Computed values

At the HSE06 level, a P-on-Si substitution (P_Si) in beta-WSi2 (1 of 18 replaced) shows a computed max. energy gap near EF of 0.207 eV and a computed E_LUMO − E_HOMO of 0.000 eV. When WSi2 (hexagonal, P6222) is measured, the band gap is 0.4 eV (film, from temperature dependence of resistivity, resistivity versus temperature).

According to HSE12s, a Ta-on-Nb substitution (Ta_Nb) in rhombohedral Nb2Mn3Ge (R-3m) (doped with 25% tantalum) has an electronic density of states near the Fermi level (within about 0.4 eV) of 0.544 states/eV per atom, a spin polarization near the Fermi level of 1.87 %, a cell spin magnetic moment of 24.41 μB and a largest local magnetic moment (spin contribution) of 4.271 μB.

At the r²SCAN+SOC level, a neutral Ru vacancy (V_Ru) (next to 4 Nb and 4 Ti) in trigonal Ti3TaNb2Ru6 (P-3m1) (relative to the pure elements, supercell of 36 atoms) shows a defect formation energy of 1.2 eV.

According to PBEsol, tetragonal RaSr2F6 (I4/mmm) has an elastic stiffness coefficient c33 of 117.1 GPa, an elastic stiffness coefficient c44 of 27.60 GPa, a Poisson's ratio νH in the Hill approximation of 0.307, a longitudinal acoustic velocity (polycrystalline average) of 4.396 km s⁻¹, a polycrystalline shear wave velocity of 2.320 km s⁻¹ and an elastic-constant Debye temperature TD of 297.0 K.

According to MS-B86bl, the (100) surface of CaScTaIr2 (I-4m2) (6.5 Å film) has an electronic density of states near the Fermi level (within about 0.2 eV) of 0.974 states/eV per atom.

According to HSE06, an Ir-on-Pb substitution (Ir_Pb) in galena (PbS) (doped with 6.25% iridium) (remark: doubtful) has a cell spin magnetic moment of 1 μB and a largest local magnetic moment (spin contribution) of 0.313 μB.

According to HSE06, NbZn7Se8 (Cm) (close pair) (remark: doubtful) has a largest local magnetic moment (spin contribution) of 2.033 μB.

According to r²SCAN+D3(BJ)-ATM, the orthorhombic ordered K0.5Na0.5C(0 1 0) surface (Pnma) (13.6 Å thick film) has a surface formation energy of 0.6 J m-2.